When amorphous Sn0.39In0.22Zn0.22Al0.17Ox is calculated with r²SCAN+rVV10 (remark: a learned potential made the glass), the mass density is 5.942 g/cc, the elastic modulus (E) is 117 GPa, the average cation coordination number is 5.26, the average bond distance is 2.033 Å and the formation energy is -1.96 eV per atom.
When amorphous Si0.709N0.291:H (14 at.% H, ρ = 2.332 g/cm³) is calculated with r²SCAN+rVV10 (remark: a learned potential made the glass), the elastic modulus (E) is 120 GPa, the average coordination number is 3.67, the average bond distance is 2.071 Å, the formation energy is -0.301 eV per atom and the calculated pressure is -1.4 GPa.
When amorphous As27Ge8Te53.3Se11.7 is calculated with a learned potential, the mass density is 5.161 g/cc, the total atom concentration is 30.09 atoms/nm³ and the average coordination number is 2.534.
We ran r²SCAN+rVV10 on amorphous Ge–Te–Se (15 at.% Ge, 8 at.% Te and 77 at.% Se) (remark: a learned potential made the glass) and found that its mass density is 4.372 g/cc, its elastic modulus (E) is 14.4 GPa, its average coordination number is 2.33, its average bond distance is 2.407 Å and its formation energy is -0.0443 eV per atom.